Computed values

Q: What does DFT-PBEsol give for zirconium-site tantalum (site 1 of 2) in HfZrMoN3 (space group P-6m2) (1/8 substitution)?
A: The ΔE_sub is 0.98 eV.

Task: estimate the DFT (LDA) result for the (10-10) face of Co2AlSi2 (space group P-3m1) (6.7 Å slab) (remark: doubtful: it includes the strain energy of another functional's geometry).
Answer: γ_surf 2.67 J m-2

Q: What does DFT-r2SCAN give for RbPt2Se2S (space group C2/m)?
A: The E_form is -0.78 eV per atom.

Task: estimate the DFT-HSE06 result for SrLaAsS (space group R3m).
Answer: theoretical direct band gap 1.631 eV

Q: What does SevenNet-l3i5 (machine-learned potential) give for HfGeO4 (space group I41/amd)?
A: The elastic constant C44 is 83.86 GPa, the max. Γ phonon freq. (computed cell) is 866.7 cm^-1, the Poisson's ratio (Voigt–Reuss–Hill average) is 0.311, the isotropic aggregate V_P is 6.587 km/s, the transverse sound velocity v_t of the polycrystalline aggregate is 3.450 km/s and the Debye characteristic temperature from elastic data is 504.3 K.

Q: What does DFT (LDA) give for a neutral missing scandium atom (site 1 of 2) in Sc2SbTe (space group R3m) (28-atom cell, chemical potentials of the pure elements) (remark: doubtful: it includes the strain energy of another functional's geometry)?
A: The ΔE_f is 2.02 eV.

Task: estimate the DFT-PBEsol result for InZnVF6 (space group P312).
Answer: unit-cell edge length a 5.348 Å, cell parameter along the c axis 5.793 Å, crystal density 3.994 g/cm³, average nearest-neighbor distance ⟨d_NN⟩ 2.040 Å and shortest interatomic contact 1.942 Å

Task: estimate the r²SCAN+SOC result for Ga substituting for Au (11-fold site) in Au2Zn3Sn2 (space group P63/mmc) (1 in 12) (remark: doubtful: it includes the strain energy of another functional's geometry).
Answer: ΔE_sub 1.02 eV

Q: What does DFT-r2SCAN give for Y2Pt2Pd4B (space group I4/mmm)?
A: The unit-cell edge length a is 5.913 Å and the cell parameter along the c axis is 8.359 Å.

Q: What does DFT-r2SCAN give for Mo substituting for W (14-fold site) in Ta3W4Cr (space group P4/mmm) (1 in 16)?
A: The density of states within about 0.4 eV of the Fermi energy is 0.555 states/eV per atom.

Q: What does DFT-HSE06 give for a neutral F vacancy (3-fold site) in Cs2SbOF5 (space group I4mm) (36-atom cell, from the pure elements) (remark: doubtful: it includes the strain energy of another functional's geometry)?
A: The ΔE_f is 4.34 eV.

Q: What does DFT-PBEsol give for Na4InBr5 (space group I4/m)?
A: The theoretical direct band gap is 2.474 eV.

Q: What does DFT-PBEsol give for ThCr2Si2-type TbFe2Ge2?
A: The unit-cell edge length a is 3.958 Å, the cell parameter along the c axis is 9.833 Å, the crystal density is 8.965 g/cm³, the average nearest-neighbor distance ⟨d_NN⟩ is 2.459 Å and the shortest interatomic contact is 2.304 Å.
As measured, it has a = 3.968, c = 10.446 Å (CeAl2Ga2 type).

Task: estimate the r²SCAN+rVV10 result for the (110) face of LiYS2 (space group I41/amd) (9.5 Å slab).
Answer: ionization potential (IP) 4.98 eV

Q: What does DFT-r2SCAN give for Ni substituting for Ag (12-fold site) in Ag3Cu4 (space group I4/mmm) (1 in 15)?
A: The density of states within about 0.4 eV of the Fermi energy is 0.305 states/eV per atom.

Task: estimate the DFT (LDA) result for a sheet of InSbS (space group C2/m) (1L).
Answer: theoretical direct band gap 1.650 eV

Task: estimate the DFT-HSE06 result for the (100) surface of RbLi2F3 (space group Immm) (9.6 Å film).
Answer: conduction band minimum below the vacuum level 0.76 eV

Task: estimate the PBEsol+D3(BJ) result for the (010) face of Bi3PS3 (space group P21/m) (6.1 Å slab).
Answer: E_vac − E_F 4.68 eV

Task: estimate the DFT-HSE06 result for the (110) face of NaAlF4 (space group Cmcm) (3.5 Å slab).
Answer: theoretical electronic band gap 8.18 eV

Q: What does PBEsol+DMFT give for the (11-20) surface of LaPdCuGa (space group R3m) (4.3 Å film)?
A: The largest long-lived d-shell local moment in the paramagnetic state is 0.015 μB, the instantaneous d-shell moment (maximum over sites) is 0.694 μB and the quasi-particle mass in units of the bare band mass is 1.004.

Task: estimate the r²SCAN+D3(BJ)-ATM+SOC result for a sheet of HfPt4S4Se6 (space group Cm) (1L).
Answer: ionization potential (IP) 5.46 eV

Q: What does DFT-HSE06 give for the (0001) face of Ta2Nb5 (space group R-3m) (13.3 Å slab)?
A: The density of states within about 0.2 eV of the Fermi energy is 0.992 states/eV per atom.

Task: estimate the DFT-PBEsol result for Mn substituting for Mo in A15 Mo3Pt (space group Pm-3n) (1 in 24).
Answer: ΔE_sub 0.23 eV

Q: What does DFT-PBEsol give for the (11-20) face of Sr2AsI (space group R-3m) (13.7 Å slab)?
A: The conduction band minimum below the vacuum level is 2.38 eV.